Computed values

## niobium molybdenum ruthenium carbide NbMoRuC (space group #187)
HSE06 hybrid DFT results
E_f: -0.22 eV per atom

## Mg5ZnS3Se3 (space group #146)
TASK results
conduction-band effective mass: 0.34 mₑ

## ordered AlSe0.5S0.5 (space group #160)
HSE06+D3(BJ) results
calculated E_g (direct): 3.267 eV

## barium tungsten sulfide BaWS4 (space group #141)
r2SCAN meta-GGA results
hole conductivity effective mass (directional harmonic mean): 2.403 mₑ